compound; symmetry; expt.; method; result
HfO2; P42/nmc; HfO2 (phase not stated): density 10.2 g/cm³; PBEsol; "unit-cell edge length a 3.552 angstrom; c lattice constant 5.131 angstrom; density 10.80 g/cc; nearest-neighbor distance averaged over all atoms 2.057 angstrom; minimum Hf–neighbor distance d_min 2.057 angstrom"
Ga3InAs2Sb2; #6; -; PBE; "unit-cell edge length a 7.490 angstrom; b-axis lattice constant 4.305 angstrom; c lattice constant 7.499 angstrom; density 5.226 g/cc; nearest-neighbor distance averaged over all atoms 2.592 angstrom; cell angle beta (conventional cell) 109.5 °"